[r2SCAN with HSE06 band edges] GaNO2Zn2 in Cmc21, no. 36, N-site vacancy (V_{N}) (remark: further charges may be stable): luminescence band width at 300 K for capture of an electron by the defect with charge +3 = 0.54 eV
[r2SCAN+rVV10] AsSbSe3 in Pnma, no. 62, neutral Se-site vacancy (V_{Se}), 4c position, (x, y, z) = (0.17, 0.25, 0.97), selenium-rich environment: energy of formation = 1.38 eV